With DFT-r2SCAN, we obtain for SrAl3Ge3 in R-3 a wavelength of the dip in reflectivity of 700 nm and a reflectance at the dip minimum of 24 %. With DFT-r2SCAN, we obtain for CsRbTc2O8 in R-3m an EFG Vzz (Cs) of 1.03 ×10²¹ V/m², a cesium electric field gradient (EFG) asymmetry parameter of 0.00, an abs(CQ) for Cs of 0.086 MHz, a max. NQR freq. (Cs) of 0.018 MHz, an EFG Vzz (Rb) of -7.70 ×10²¹ V/m² and a rubidium electric field gradient (EFG) asymmetry parameter of 0.00. Calculations on TaNb2In in P4/mmm with DFT-r2SCAN yield an abs. cross section per particle volume (small sphere in water, 400–700 nm) of 12 μm²/μm³ and an abs. cross section per particle volume (small sphere in water, 700–1350 nm) of 3.7 μm²/μm³. With r2SCAN+U, we obtain for NaTlNpF6 in P-31c a shortest Np–F distance of 2.18 Å, a shortest Na–F distance of 2.31 Å and a shortest Tl–F distance of 2.80 Å. Calculations on the 155Gd Mössbauer spectrum of GdCo9Si4 in I4/mcm with DFT-r2SCAN yield a Gd IS (vs. SmPd3 source) of 0.56 mm/s, an electric quadrupole interaction parameter eQV_zz for gadolinium of 2.37 mm/s, an EFG Vzz (Gd) of 5.38 ×10²¹ V/m² and a gadolinium electric field gradient (EFG) asymmetry parameter of 0.00. With r2SCAN+rVV10, we obtain for C14H15NO in Pc an electron effective mass m* of 1.80 m_0. With DFT-r2SCAN, we obtain for CsC2N7O6 in P-1 a K/G of 2.01, a speed of sound (longitudinal) of 2.47 km/s, a transverse wave speed cT of 1.35 km/s, a mean sound speed of 1.51 km/s, a Debye temperature (ΘD) of 183 K and a minimum lattice thermal conductivity of 0.48 W/m·K. Calculations on ScIrZn in Cmcm with DFT-r2SCAN yield a formation energy per atom of -0.76 eV atom⁻¹.